[r2SCAN meta-GGA] amorphous In-Zn-O with In:Zn = 5:1, O atom (bonded to 3 In and 1 Zn; 3.60 Å from the defect) at an O vacancy (charge 0; the missing O was bonded to 1 In and 2 Zn; nearest metals Zn at 1.6 Å, Zn at 1.6 Å, In at 1.8 Å, In at 3.1 Å and In at 3.6 Å) (remark: such values missed their lab check; a learned potential made the glass): C_Q(¹⁷O) = 2.40 MHz, quadrupolar asymmetry = 0.41
[r2SCAN meta-GGA] amorphous mixed oxide of indium, gallium and zinc in the atomic proportions 5:1:6, O atom (bonded to 2 In and 2 Zn; 3.27 Å from the defect) at an O vacancy holding one H (charge +1; as H on metal; the missing O was bonded to 2 In and 2 Zn; nearest metals In at 1.8 Å, In at 2.1 Å, Zn at 2.4 Å, Zn at 2.7 Å and Zn at 2.9 Å) (remark: such values missed their lab check; a learned potential made the glass; includes a lasting rearrangement of the glass): C_Q(¹⁷O) = -1.85 MHz, quadrupolar asymmetry = 0.71
[r2SCAN meta-GGA] amorphous In-Ga-Zn oxide (In:Ga:Zn = 3:1:1), O atom (bonded to 1 In, 1 Ga and 2 Zn at 1.94 to 2.28 Å), defect-free, quenched sample 7 (remark: such values missed their lab check; a learned potential made the glass): C_Q(¹⁷O) = -2.48 MHz, quadrupolar asymmetry = 0.49
[LAK on r2SCAN geometries] amorphous mixed oxide of indium, gallium and zinc in the atomic proportions 2:1:1, O atom (bonded to 2 In and 1 Ga; 3.21 Å from the defect) at interstitial H (charge -1; as H on metal; nearest metals In at 1.8 Å, In at 2.7 Å, Zn at 2.8 Å, Zn at 2.9 Å and Zn at 3.5 Å) (remark: such values missed their lab check; a learned potential made the glass; usually not the lowest form at this charge): C_Q(¹⁷O) = 5.03 MHz
[HSE06 on r2SCAN geometries] amorphous In-Ga-Zn oxide (In:Ga:Zn = 2:3:1), O atom (bonded to 2 In and 1 Ga at 1.86 to 2.15 Å), defect-free, quenched sample 6 (remark: such values missed their lab check; a learned potential made the glass): C_Q(¹⁷O) = 4.91 MHz
[r2SCAN meta-GGA] amorphous In-Ga-Zn oxide (In:Ga:Zn = 3:2:1), O atom (bonded to 1 In and 2 Ga; 2.74 Å from the defect) at interstitial H (charge -1; as a hydroxyl; nearest metals In at 2.6 Å, In at 2.6 Å, Ga at 2.7 Å, In at 2.7 Å and Ga at 3.0 Å) (remark: such values missed their lab check; a learned potential made the glass; it may ionize in a larger cell; metals trap two of the electrons, and in HSE06 such forms are almost never as stable as charge +1): C_Q(¹⁷O) = 6.38 MHz, quadrupolar asymmetry = 0.43
[r2SCAN meta-GGA] amorphous mixed oxide of indium, gallium and zinc in the atomic proportions 1:4:1, O atom (bonded to 1 In and 2 Ga; to 2 In and 2 Ga without the defect; 3.10 Å from the defect) at an O vacancy (charge 0; the missing O was bonded to 3 Ga; nearest metals Ga at 1.2 Å, Ga at 1.7 Å, Ga at 3.0 Å, Zn at 3.1 Å and Ga at 3.5 Å) (remark: such values missed their lab check; a learned potential made the glass): C_Q(¹⁷O) = -2.98 MHz, quadrupolar asymmetry = 0.80
[HSE06 on r2SCAN geometries] amorphous mixed oxide of indium, gallium and zinc in the atomic proportions 2:1:3, O atom (bonded to 1 In, 1 Ga and 1 Zn at 1.85 to 2.09 Å), defect-free, quenched sample 4 (remark: such values missed their lab check; a learned potential made the glass): C_Q(¹⁷O) = -5.99 MHz
[r2SCAN meta-GGA] amorphous In-Zn-O with In:Zn = 1:3, O atom (bonded to 2 In and 2 Zn at 1.95 to 2.32 Å), defect-free, quenched sample 5 (remark: such values missed their lab check; a learned potential made the glass): C_Q(¹⁷O) = 2.69 MHz, quadrupolar asymmetry = 0.77
[r2SCAN meta-GGA] amorphous In-Zn-O with In:Zn = 2:1, O atom (bonded to 4 In; 3.76 Å from the defect) at an O vacancy (charge 0; the missing O was bonded to 3 In; nearest metals In at 1.9 Å, In at 2.0 Å, In at 2.5 Å, Zn at 3.0 Å and Zn at 3.1 Å) (remark: such values missed their lab check; a learned potential made the glass): C_Q(¹⁷O) = 2.74 MHz, quadrupolar asymmetry = 0.32
[r2SCAN meta-GGA] amorphous In-Ga oxide (In:Ga = 1:5), O atom (bonded to 1 In and 2 Ga; to 1 In and 1 Ga without the defect; 3.83 Å from the defect) at interstitial H (charge -1; as a hydroxyl; nearest metals Ga at 2.6 Å, In at 2.7 Å, Ga at 2.8 Å, Ga at 2.9 Å and Ga at 3.2 Å) (remark: such values missed their lab check; a learned potential made the glass; metals trap two of the electrons, and in HSE06 such forms are almost never as stable as charge +1; includes a lasting rearrangement of the glass): C_Q(¹⁷O) = 5.86 MHz, quadrupolar asymmetry = 0.56
[LAK on r2SCAN geometries] amorphous Ga-Zn-O with Ga:Zn = 2:1, O atom (bonded to 2 Ga and 1 Zn; 2.99 Å from the defect) at an O vacancy holding two H (charge 0; as two H on metals; the missing O was bonded to 3 Ga; nearest metals Ga at 1.8 Å, Ga at 2.1 Å, Ga at 2.2 Å, Zn at 3.4 Å and Ga at 3.5 Å) (remark: such values missed their lab check; a learned potential made the glass): C_Q(¹⁷O) = 4.44 MHz